Simulation summary

Formula & Symmetry & Method & Remark & Mixing enthalpy with respect to R-3m V4W3 and R-3m Nb4W3 [meV per atom] \\
\hline
Nb3VW3 & Cm & mBEEF & doubtful: it includes the strain energy of another functional's geometry & 21.39 \\